{"compound": "amorphous SiO₂ network", "system": "one HCl molecule, deepest energy well in a single cell, centered 3.03 Å from the closest atom of the undisturbed matrix, with a closest contact of 1.90 Å between H and O", "method": "PBE0-D3(BJ) on r²SCAN+rVV10 geometries", "remark": "not checked against measurements; a learned potential made the glass", "E_sol (vs. free gas, < 0 if bound) [eV]": -0.41}
{"compound": "gaseous GeMe(OMe)2", "system": "name: dimethoxo(methyl)germanium", "method": "ωB97M-V without VV10//ωB97X-D3(BJ)", "molecular dipole moment [D]": 0.99}
{"compound": "pair of neutral Co and W atoms in vacuum", "system": "ΔE = E_pair − ΣE_atom, lowest electronic state identified", "method": "scalar-relativistic MP2", "remark": "not checked against measurements", "potential energy of interaction with the atoms 0.3 Å apart [eV]": 10879.4, "potential energy of interaction with the atoms 0.35 Å apart [eV]": 7187.5, "potential energy of interaction with the atoms 0.4 Å apart [eV]": 4844.5, "potential energy of interaction with the atoms 0.8 Å apart [eV]": 384.7, "potential energy of interaction with the atoms 0.9 Å apart [eV]": 218.2}
{"compound": "IrCl₃(a) + Si(CH₃)₃(a) → IrCl₂(a) + SiCl(CH₃)₃(a) on an Ir(111) surface", "method": "harmonic transition-state theory on r²SCAN+rVV10//rev-vdW-DF2", "remark": "the same calculation in rev-vdW-DF2 missed its lab check on barriers", "log10(kf/s⁻¹) at 200 °C, per site at unit coverages": -4.2, "log10(kf/s⁻¹) at 300 °C, per site at unit coverages": -1.2, "log10(kf/s⁻¹) at 400 °C, per site at unit coverages": 1.0}
{"compound": "amorphous mixed oxide of indium, gallium and zinc in the atomic proportions 5:1:6", "system": "O atom (bonded to 2 In and 2 Zn; 2.83 Å from the defect) at an O vacancy (charge 0; the missing O was bonded to 1 In, 1 Ga and 2 Zn; nearest metals Ga at 1.7 Å, In at 1.8 Å, Zn at 1.9 Å, Zn at 2.8 Å and Zn at 2.9 Å)", "method": "r2SCAN meta-GGA", "remark": "not checked against measurements; a learned potential made the glass; with the core hole its sign may differ", "initial-state contribution to the O 1s binding energy shift from the average over O atoms in the defect-free film [eV]": -0.35, "defect-induced initial-state shift in the O 1s binding energy of the same atom [eV]": -0.01}
{"compound": "low-density non-crystalline InGaZnO₄ (mass density 4.75 g/cm³)", "system": "O atom (bonded to 2 In and 2 Ga; 3.13 Å from the defect) at an O vacancy holding two H (charge 0; as two H on metals; the missing O was bonded to 1 In, 1 Ga and 1 Zn; nearest metals Ga at 2.0 Å, Zn at 2.2 Å, In at 2.2 Å, Ga at 3.0 Å and Zn at 3.7 Å)", "method": "LAK on r²SCAN geometries", "remark": "such values missed their lab check; a learned potential made the glass", "¹⁷O quadrupole coupling constant (C_Q) [MHz]": 3.56}
{"compound": "slab model of the monoclinic Hf₀.₅Zr₀.₅O₂ (001) surface (P21/c, free-standing, 2 cation layers)", "system": "alternating Hf and Zr planes, in-plane lattice parameters relaxed, as-cut areas used, clean surfaces", "method": "r²SCAN+rVV10", "remark": "not checked against measurements; the film left that phase as it relaxed, and what it became depends on the search; the k-mesh can miss a band edge", "ionisation energy I (mean of top and bottom faces) [eV]": 8.65, "electron affinity referenced to the mean vacuum level of the two surfaces [eV]": 3.34, "theoretical band-gap energy (counting any surface states) [eV]": 5.31}
{"compound": "gas-phase dissociative ionization e⁻ + MoO2Cl2(OMe2) → MoO2Cl2 + Me2O⁺ + 2 e⁻", "method": "ωB97M-V//ωB97X-D3(BJ)", "remark": "not checked against measurements", "thermochemical threshold Eth(0 K) [eV]": 10.22}
{"compound": "adsorbate-free Si(100) with buckled Si-Si dimers in a p(2×2) arrangement", "system": "C atom (in C8H24N4Ta; bonded to 3 H and N; one of 8 alike) of reacted Ta(NMe2)5 (split into C6H18N3Ta (on Si) and 2 × C2H6N (on Si)), coverage = 0.85/nm2", "method": "r²SCAN ΔSCF on r²SCAN+rVV10 geometries", "remark": "not checked against measurements; other products may be lower", "core-level C 1s binding-energy shift (relative to C bonded to 3 H and N in gaseous Ta(NMe2)5) [eV]": 0.72, "initial-state part of the C 1s shift (relative to C bonded to 3 H and N in gaseous Ta(NMe2)5) [eV]": 2.25, "final-state (screening) part of the C 1s shift (relative to C bonded to 3 H and N in gaseous Ta(NMe2)5) [eV]": -1.53}
{"compound": "tantalum hemicarbide", "space_group": "P3̄m1", "system": "vacancy-mediated migration of Ag, Ta-site substitutional–vacancy pair, vacancy also on the Ta site", "method": "r2SCAN meta-GGA", "q_Bader(Ag) at the transition state [e]": -0.52, "Ag magnetic moment at the saddle point [μB]": 0.0, "relaxation volume at the saddle point [Å^3]": -2.2, "minimum Ag-C distance at the transition state [Å]": 2.42, "minimum Ag-Ta distance at the transition state [Å]": 2.90}
{"compound": "the reaction MoO2Br* → MoO2* + Br* on Mo(110)", "method": "harmonic transition-state theory on r²SCAN+rVV10//rev-vdW-DF2", "remark": "the same calculation in rev-vdW-DF2 missed its lab check on barriers; an earlier saddle may be higher", "log10 of the forward rate coefficient in s⁻¹ at 200 °C": 8.3, "log10 of the forward rate coefficient in s⁻¹ at 300 °C": 9.0, "log10 of the forward rate coefficient in s⁻¹ at 400 °C": 9.5, "log10 of the reverse reaction rate per site in s⁻¹ at unit coverages and 300 °C": 4.7}
{"compound": "second transition state in the aqueous cleavage of the Si-N bond of Si(NH2)3-NHSiH3 (a cluster model of silicon nitride) by water (helped by F⁻)", "system": "3 further explicit waters, etchant at 1 mol/L, associative path; at this point: H transfer", "method": "ωB97M-V/SMD//B3LYP-D4", "Wiberg bond index of the Si–N bond to the leaving group": 0.52, "intrinsic atomic orbital (IAO) charge on the Si center [e]": 1.71, "IAO partial charge of the leaving nitrogen atom [e]": -1.05}